First-principles data

surface reaction MoO₂(CH₃)I* + H* ⟶ MoO₂I* + CH₄* on the Mo(111) slab; rev-vdW-DF2; Mo-C bond length in the transition state (breaking bond) 2.35 angstrom; C-H separation at the saddle point for the nascent bond 1.59 angstrom; rigid-slab imaginary frequency at the first-order saddle point, given as a positive number 1015 1/cm; q_Bader(ads) at the TS -1.89 e; ΔE_ZPE‡ for the forward reaction 0.03 eV